Cd5 S2 Se1 Te2 in Cm, monoclinic, neutral antisite selenium on the tellurium sublattice (Se$_{\mathrm{Te}}$) (site 1 of 2), supercell size: 30 atoms, reference: pure elements by r²SCAN → E$_{f}$ -0.53 eV
Al2 Ga1 Sb3 in P3m1, trigonal, neutral vacancy on the aluminum sublattice (V$_{\mathrm{Al}}$) (site 2 of 2), supercell size: 24 atoms, reference: pure elements by PBE+D3 (remark: doubtful: it includes the strain energy of another functional's geometry) → E$_{f}$ 2.14 eV
theta-TaN in P$\bar{6}$m2, hexagonal, neutral hydrogen at an interstitial site (H$_{\mathrm{i}}$), 36-atom host supercell, N-rich regime by GGA-PBEsol (remark: doubtful: it includes the strain energy of another functional's geometry) → E$_{f}$ 0.71 eV
C5 Ge1 Pb3 Si3 in P3m1, trigonal, bismuth incorporated on the lead sublattice (Bi$_{\mathrm{Pb}}$) (site 1 of 3), 1 out of 9 by GGA-PBE → a-axis lattice constant 3.562 Å, c lattice constant 17.93 Å, average bond length at the dopant site (4 nearest neighbors) 2.308 Å, ΔV/V (per-atom volumes) 0.561 %
211 MAX phase Nb$_{2}$AlC by RPBE → D(E) averaged from about 0.4 eV below to about 0.4 eV above E$_{F}$ 0.380 states/eV per atom
rocksalt NbC (001), 4.5 Å thick film by r²SCAN → vacuum work function 3.31 eV [observed: NbC (Fm-3m): work function = 4.02 eV (298 K)]
L1₁-ordered PtCu (10$\bar{1}$0), 4.7 Å thick film by GGA-PBE → D(E) averaged from about 0.2 eV below to about 0.2 eV above E$_{F}$ 0.923 states/eV per atom
Cl4 H2 Mg3 (100) in I4/mmm, tetragonal, 7.3 Å thick film by PBE+D3 → electron affinity χ 3.13 eV
Al1 As4 B1 Ga2 (11$\bar{2}$0) in P3m1, trigonal, 5.8 Å thick film by PBE+D3(BJ) (remark: doubtful: it includes the strain energy of another functional's geometry) → surface energy per unit area 0.71 J m-2
Pb5 S3 Se2 (11$\bar{2}$0) in R$\bar{3}$m, rhombohedral, 4.2 Å thick film by r²SCAN → computed VBM–CBM gap 1.97 eV
Bi1 Sb3 Se2 Te4 in Cm, monoclinic, two-dimensional (2D) nanosheet, 2 layers thick by LDA → computed VBM–CBM gap 0.35 eV
alpha-MoO3 in Pnma, sheet, 2 layers by rev-vdW-DF2 → electron affinity χ 6.99 eV [observed: MoO3 (Pnma): electron affinity = 6.4 eV]